DFT results

La in place of Hf at the head-to-tail 90° domain wall on (011) in polar orthorhombic (Pca21) HfO2, a twin that exchanges b and c, by the operation (a,c,b), charge -1, defect at (0, 0, 0) of the non-polar parent's cell, one defect per 74 Å² of wall, wall moving with oxygen staying in its cation tetrahedron by LDA on r²SCAN+rVV10 geometries (remark: not checked against measurements; the periodic cell distorts the wall's potential step; the wall slides freely from some places; uncorrected for its images' field, which can attract the wall) → overall energy barrier for the domain wall to pass the defect, easier direction 0.323 eV, overall activation energy for the domain wall to cross the defect, harder direction 0.507 eV